Simulation summary

## Y₂MgCu₂ in P4/mbm, #127, r²SCAN geometry
LAK results
resistivity–mean free path product for transport along a, constant-λ approximation: 12.5 ×10⁻¹⁶ Ω m²
c-axis ρ₀λ figure of merit in the constant-mean-free-path approximation: 10.1 ×10⁻¹⁶ Ω m²
resistivity × mean free path (constant MFP, based on direction-averaged conductivity): 11.6 ×10⁻¹⁶ Ω m²